When nickel substituting for magnesium (Ni_Mg) in MgZnO2 [Pmc2_1] (ordered phase of the alloy, optimal growth conditions for incorporation, chemical potentials of 0 eV (Ni) and -3.41 eV (Mg) relative to their elemental references) is calculated with r²SCAN with HSE06 band edges (remark: a lower state may be missing; the host itself is unstable; the chemical potentials are unsure; the defect may not keep this charge in a larger cell; not checked against measurements), the formation energy E_f of the defect with charge +2 for a Fermi level at the top of the valence band is -0.59 eV.
We ran r²SCAN+rVV10 with HSE06 band edges on ruthenium substituting for cadmium (Ru_Cd) in Mg3CdTe4 [P-43m] (ordered phase of the alloy, optimal growth conditions for incorporation, chemical potentials of 0 eV (Ru) and -0.41 eV (Cd) relative to their elemental references) (remark: an unsure finite-size correction; not checked against measurements) and found that its formation energy E_f of the defect with charge +3 for a Fermi level at the top of the valence band is 2.15 eV.
When chromium at an interstitial site (Cr_i) in HZO [P2_1] (ordered compound, μi set to the pure elements) is calculated with DFT-HSE06 (remark: a lower state may be missing; an unsure finite-size correction; a hybrid suits this metal reservoir poorly; not checked against measurements), the formation energy E_f of the defect with charge +5 for a Fermi level at the top of the valence band is -8.38 eV.
When boron at an interstitial site (B_i) in Bi3SbTe6 [R-3m] (ordered alloy, at the chemical-potential limit that minimizes the defect formation energy, μ_B = 0 eV referenced to the element) is calculated with r²SCAN+rVV10 with HSE06 band edges + a hydrogenic model with r²SCAN's band mass (remark: a lower state may be missing; not checked against measurements), the formation energy E_f of the defect with charge 0 for a Fermi level at the top of the valence band is 2.49 eV.
When interstitial K in wurtzite CdS [P63mc] (with chemical potentials relative to the elements of 0 eV for K) is calculated with r²SCAN+rVV10 with HSE06 band edges + a hydrogenic model with r²SCAN's band mass (remark: a lower state may be missing; not checked against measurements), the formation energy E_f of the defect with charge 0 for a Fermi level at the top of the valence band is 0.25 eV.
We ran r²SCAN+rVV10 with HSE06 band edges on beryllium substituting for lead (Be_Pb) in B1 lead selenide (dopant-favourable growth limit, (Δμ_Be, Δμ_Pb) = (-0.55, 0) eV with respect to the elements) (remark: not checked against measurements) and found that its formation energy E_f of the defect with charge 0 for a Fermi level at the top of the valence band is 1.22 eV and its formation energy (EF = Eg/2) is 1.22 eV.
When tin substituting for gallium (Sn_Ga) in GaAlSb2 [P-4m2] (ordered phase of the alloy, optimal growth conditions for incorporation, chemical potentials of -0.01 eV (Sn) and -0.41 eV (Ga) relative to their elemental references) is calculated with r²SCAN+rVV10 with HSE06 band edges (remark: not checked against measurements), the formation energy E_f of the defect with charge +1 for a Fermi level at the top of the valence band is -0.28 eV, the formation energy E_f of the defect with charge -1 for a Fermi level at the top of the valence band is 2.33 eV and the formation energy (EF = Eg/2) is 0.27 eV.